First-principles data

According to transition-state theory on r²SCAN+rVV10 (no better than guessing on published processes), the initial uptake of tetrakis(dimethylamido)molybdenum with no inhibitor on bare Co(0001) surface relative to amorphous SiO2 with 4.1 OH nm⁻² (p_precursor = 10 Pa) (remark: this method missed its lab check on sticking probabilities; first steps on ideal surfaces, not a film's selectivity; one patch of a glass that a learned potential made; the slab has a lower form; this approach missed its lab check on selectivity; uptake on Co(0001) may be too high; uptake on SiO2 may be too high) has a lg of the substrate-to-substrate uptake rate ratio, Co(0001) divided by SiO2, T = 150 °C of 0.0, a lg of the substrate-to-substrate uptake rate ratio, Co(0001) divided by SiO2, T = 250 °C of 0.0 and a lg of the substrate-to-substrate uptake rate ratio, Co(0001) divided by SiO2, T = 350 °C of 0.0.